Simulation summary

PBEsol gives Cu2 Ga1 In1 Te4 (I-4) ((110)-plane biaxial strain: +0.75%) a strain energy of 0.966 meV/atom and a direction-averaged in-plane stress σ$_{ip}$ (positive for tension) of 0.729 GPa.

Stillinger-Weber (force field) gives Cd1 S3 Zn2 (P3m1) ((11-20)-plane biaxial strain: +1.6%) a strain energy of 4.499 meV/atom and a direction-averaged in-plane stress σ$_{ip}$ (positive for tension) of 2.014 GPa.